Calculated properties

Within r²SCAN, orthorhombic Co6Ge2B (space group Amm2, #38) is found to have a max. atomic moment of 1.49 μ_B, a saturation magnetization of 0.00 T, a magnitude of the spin polarisation P at the Fermi energy of 0.00 % and an E(lowest non-FM order) − E(FM) of -11 meV per magnetic atom. orthorhombic Gd3NSe3 (space group Pnma, #62) was studied in r²SCAN (remark: the magnetic order is undecided), where its max. atomic moment equals 6.89 μ_B, its saturation magnetization equals 0.49 T and its E(lowest non-FM order) − E(FM) equals -3 meV per magnetic atom. tetragonal calcium lanthanum copper oxide (CaLa2Cu2O6) (space group I4/mmm, #139) was studied in r2SCAN+U, where its max. atomic moment equals 0.58 μ_B, its saturation magnetization equals 0.00 T and its E(lowest non-FM order) − E(FM) equals -182 meV per magnetic atom. Within r²SCAN, Ti4Co7Ge6 (space group Im-3m) is found to have a max. atomic moment of 1.06 μ_B, a saturation magnetization of 0.05 T, a magnitude of the spin polarisation P at the Fermi energy of 88 % and an E(lowest non-FM order) − E(FM) of -19 meV per magnetic atom. orthorhombic manganese boride (Mn3B) (space group Cmcm, #63) was studied in r²SCAN, where its max. atomic moment equals 2.94 μ_B, its saturation magnetization equals 0.00 T, its magnitude of the spin polarisation P at the Fermi energy equals 0.00 % and its E(lowest non-FM order) − E(FM) equals -215 meV per magnetic atom. Within r²SCAN, rhombohedral scandium zirconium oxide (Sc3ZrO) (space group R3m, #160) (remark: the magnetic order is undecided) is found to have a max. atomic moment of 0.33 μ_B, a saturation magnetization of 0.00 T, a magnitude of the spin polarisation P at the Fermi energy of 0.00 % and an E(lowest non-FM order) − E(FM) of -3 meV per magnetic atom. tetragonal lithium iron phosphide (LiFeP) (space group P4/nmm, #129) was studied in r²SCAN (remark: the magnetic order is undecided), where its max. atomic moment equals 0.47 μ_B, its saturation magnetization equals 0.00 T, its magnitude of the spin polarisation P at the Fermi energy equals 0.00 % and its E(lowest non-FM order) − E(FM) equals -2 meV per magnetic atom. VSe5 (space group Cmcm) was studied in r2SCAN+rVV10, where its max. atomic moment equals 1.22 μ_B, its saturation magnetization equals 0.00 T, its magnitude of the spin polarisation P at the Fermi energy equals 0.00 % and its E(lowest non-FM order) − E(FM) equals -9 meV per magnetic atom.